Computed values

| Formula | Space group | Case | Method | Result |
|---|---|---|---|---|
| In2Ga3As4Sb | I-4m2 | +2% uniaxial strain along [100], other dimensions held | PBEsol | energy relative to the unstrained structure 3.136 meV/atom; axial stress under uniaxial loading (tensile positive) 2.021 GPa |
| AsB₂Bi | R3m | uniaxial strain ε = -1% along [112̄0] | PET-MAD-S 1.6+D3(BJ) (machine-learned potential) | energy relative to the unstrained structure 1.125 meV/atom; axial stress under uniaxial loading (tensile positive) -2.134 GPa |
| epsilon-NTi₂ | P4₂/mnm | (110) plane strained biaxially by +2.4% | GFN1-xTB (tight binding) | energy relative to the unstrained structure 8.521 meV/atom; ⟨σ_∥⟩ (tension positive) 4.378 GPa |
| Al₅Ga₂Sb₇ | R3m | (0001) in-plane biaxial strain of +2%, no out-of-plane cell relaxation | PBEsol | energy relative to the unstrained structure 8.935 meV/atom; ⟨σ_∥⟩ (tension positive) 2.387 GPa |
| BaCaS₄Sr₂ | Cmmm | (001) in-plane biaxial strain of -3%, no out-of-plane cell relaxation | PET-OMat-S (machine-learned potential) | energy relative to the unstrained structure 19.84 meV/atom; ⟨σ_∥⟩ (tension positive) -4.035 GPa |
| Ni2In3 | P-3m1 | +1.5% uniaxial strain along [11-20], other dimensions held | SevenNet-0 (machine-learned potential) | energy relative to the unstrained structure 1.474 meV/atom; axial stress under uniaxial loading (tensile positive) 1.728 GPa |
| Ge₃Mo₅ | I4/mcm | uniaxial [001] strain of +1.5%, laterally clamped | PET-OMAD-S (machine-learned potential) | energy relative to the unstrained structure 3.626 meV/atom; axial stress under uniaxial loading (tensile positive) 5.120 GPa |
| B2 AlIr | Pm3̄m | (111) plane strained biaxially by +0.75% | HSE06 | energy relative to the unstrained structure 2.297 meV/atom; ⟨σ_∥⟩ (tension positive) 3.639 GPa |
| NbPV₂ | Cmcm | (001) plane strained biaxially by -1% | PET-OMat-S (machine-learned potential) | energy relative to the unstrained structure 2.905 meV/atom; ⟨σ_∥⟩ (tension positive) -3.343 GPa |
| GeSe₂ | I4̄2d | (110) plane strained biaxially by -1.5% | MACE-MPA-0 (machine-learned potential) | energy relative to the unstrained structure 1.230 meV/atom; ⟨σ_∥⟩ (tension positive) -0.462 GPa |
| Ir₃Si | I4/mcm | (110) plane strained biaxially by -3% | PBEsol | energy relative to the unstrained structure 46.95 meV/atom; ⟨σ_∥⟩ (tension positive) -18.23 GPa |
| AlRe₈Ti₃ | P3m1 | (0001) plane strained biaxially by +3% | PET-OMat-S (machine-learned potential) | energy relative to the unstrained structure 29.68 meV/atom; ⟨σ_∥⟩ (tension positive) 9.343 GPa |